Computed values

Ru(0001) deposited on Pt2Si(112) (ThH2 structure) by r2SCAN+rVV10 -> work of separation 3.93 J/m², work of adhesion (at most twice the metal's surface energy) 3.93 J/m², contact angle 78 degrees, spacing 2.06 Å
Cmcm HfGe2(010) on I4/m Ba2CaWO6(110) by r2SCAN+rVV10 -> shortest distance across 2.00 Å, interface dipole 1.10 eV
Zn substituting for Al or Ga at the AlN/GaN(0001) interface, impurity sheet density 2.85×10¹⁴ cm⁻² by r2SCAN -> segregation energy (from the interior of GaN) -0.05 eV, segregation energy (from the interior of AlN) -0.26 eV, partition energy (inside AlN less inside GaN) 0.21 eV
1L GaS/Ni(110) by r2SCAN+rVV10 -> unrelaxed work of separation 1.282 J/m², spacing 1.977 Å, work function of the contact 4.370 eV, change of vacuum level on adding the sheet -0.044 eV
film of NaCl-type NaI(110) on stannite-type Ag2ZnSnS4(110) by r2SCAN+rVV10 with HSE06 band edges -> valence offset (film less substrate) -0.50 eV, conduction offset (film less substrate) 2.65 eV
a-SiO2/mostly crystalline HfO2 interface with a 75/25 Ca/Na mixed-oxide layer by r2SCAN (remark: a learned potential made the glass) -> threshold shift -1.138 V, added thickness 1.907 Å, energy per cation from its crystalline oxide -0.806 eV
hexagonal WSe2(0001)/orthorhombic SrCO3(001) junction by r2SCAN+rVV10 -> work of separation 0.30 J/m², shortest distance across 3.15 Å, interface dipole 0.27 eV
full-Heusler Co2FeAl(111)/rhombohedral RbDyO2(0001) junction by r2SCAN+rVV10 (remark: this method failed a lab check: work of separation) -> work of separation 0.38 J/m²
Pm-3m TiRe(100) on I4/mmm La2O2Te(101) by r2SCAN+rVV10 -> shortest distance across 1.98 Å, interface dipole 3.19 eV
tetragonal Si3Ge(112) [diamond structure (110)]/M'-type GdTaO4(001) junction by r2SCAN+rVV10 -> work of separation 1.17 J/m², shortest distance across 1.71 Å, interface dipole 0.85 eV
HfO2 with an AlSi3 metal gate by r2SCAN (remark: a learned potential made the glass; this method failed a lab check: effective work function on HfO₂) -> effective work function 3.433 eV
SnSe2 on HfSe3 by r2SCAN+rVV10 with HSE06 band edges -> electron barrier from the lower sheet into the upper -0.361 eV
Fm-3m NaF(100) on R-3c GaF3(01-12) by r2SCAN+rVV10 with HSE06 band edges -> valence offset (film less substrate) 4.95 eV, conduction offset (film less substrate) 6.03 eV
zircon-type CaCrO4(110)/cubic SrSe(100) junction by r2SCAN+rVV10 -> work of separation 0.48 J/m², shortest distance across 2.49 Å, interface dipole 0.64 eV
CuAu(101) on BP(110) (zinc blende structure) by r2SCAN+rVV10 (remark: this method failed its lab check) -> work of separation 2.10 J/m², work of adhesion (at most twice the metal's surface energy) 2.10 J/m², contact angle 61 degrees
substitutional Sn on the Si site at the type-A NiSi2/Si(111) interface, impurity sheet density 1.95×10¹⁴ cm⁻² by HSE06 (remark: an idealized interface; the same calculation in r2SCAN failed its lab check) -> electron barrier 0.61 eV, hole barrier 0.54 eV